rVV10 gives a nanosheet of ZnO an electron affinity of 3.9 eV.
HSE06 predicts that a nanosheet of Sn3GeS8 (+3% uniaxial strain along a shortest lattice vector) has an electron affinity of 5.3 eV.
GGA-PBE gives a nanosheet of WRe2S3Se3 (-1% biaxial strain in its plane) (remark: doubtful) an electron affinity of 4.2 eV.
GGA-PBE gives a nanosheet of WS2 (+1.5% biaxial strain in its plane) an electron affinity of 4.0 eV.
LDA gives a nanosheet of In6Se5S (+1.2% biaxial strain in its plane) an electron affinity of 4.7 eV.
rSCAN predicts that a nanosheet of W2S3Se (remark: doubtful) has an electron affinity of 4.2 eV.
LDA predicts that a sheet of Sb2S3 has an electron affinity of 4.5 eV.
r²SCAN gives a sheet of TiSeTe (remark: doubtful) an electron affinity of 5.2 eV.